First-principles data

When a neutral Cr vacancy in Ba3ZrCr2O9 (P-3m1) (calculated in a cell of 30 atoms) is calculated with GGA-PBEsol, the D(E) averaged from about 0.4 eV below to about 0.4 eV above EF is 0.296 states/eV per atom, the spin polarisation of the electronic states near the Fermi level is 58.21 %, the total magnetization of the cell is 2 Bohr magnetons and the maximum spin magnetic moment on a single atom is 0.976 Bohr magnetons.

We ran GGA-PBEsol on Sr3Pd2As3 (P21/m) and found that its D(E) averaged from about 0.4 eV below to about 0.4 eV above EF is 0.367 states/eV per atom.

When a neutral Sn vacancy (site 1 of 3) in La2Ni3IrSn4 (P-4m2) (calculated in a cell of 30 atoms) is calculated with HSE, the D(E) averaged from about 0.4 eV below to about 0.4 eV above EF is 0.550 states/eV per atom.

When a neutral La vacancy in La2Ir4CuAs3 (P-4m2) (calculated in a cell of 30 atoms) is calculated with HSE, the D(E) averaged from about 0.4 eV below to about 0.4 eV above EF is 0.318 states/eV per atom.

When a neutral Ga vacancy (site 3 of 3) in Y2PtGa8 (P4/mmm) (33-atom cell) is calculated with HSE, the D(E) averaged from about 0.4 eV below to about 0.4 eV above EF is 0.289 states/eV per atom.

When Zr3Co2Sn3 (P-62m) is calculated with TM, the D(E) averaged from about 0.4 eV below to about 0.4 eV above EF is 0.681 states/eV per atom.

We ran GGA-PBEsol on a neutral Mg vacancy in MgCu2 (P63/mmc) (36-atom cell) and found that its D(E) averaged from about 0.4 eV below to about 0.4 eV above EF is 0.380 states/eV per atom.

When Te replacing Mo in Mg2Mo3O8 (P63mc) (sublattice concentration 1/6) is calculated with GGA-PBEsol (remark: doubtful: a label or description may not fit the structure that was computed), the D(E) averaged from about 0.4 eV below to about 0.4 eV above EF is 0.174 states/eV per atom.

We ran BLYP on La4Ag6CuNi (Fmm2) and found that its D(E) averaged from about 0.4 eV below to about 0.4 eV above EF is 0.737 states/eV per atom.

When Li replacing W in orthorhombic tungsten diphosphide (x_Li = 25%) is calculated with HSE, the D(E) averaged from about 0.4 eV below to about 0.4 eV above EF is 0.180 states/eV per atom.

We ran r²SCAN on Zn substituting for In (site 1 of 2) in Ca2In3 (Fdd2) (1 in 18) and found that its D(E) averaged from about 0.4 eV below to about 0.4 eV above EF is 0.456 states/eV per atom.

We ran HSE on La6BiO12 (R-3) and found that its D(E) averaged from about 0.4 eV below to about 0.4 eV above EF is 0.706 states/eV per atom.